First-principles data

At the HSEsol level, ordered GaP0.8Sb0.2 (No. 8) shows an electron effective mass of 0.28 m_e.
At the SG4 level, ordered CsNa1.5Li0.5As (No. 6) (remark: doubtful: the gap is so narrow that the bands may be inverted) shows an electron effective mass of 0.10 m_e.
At the mBJ level, BaNb2O6 (C2/m) shows an electron effective mass of 1.21 m_e.
According to optB88-vdW, Sr6Te5Se (No. 12) (remark: doubtful) has an electron effective mass of 0.31 m_e.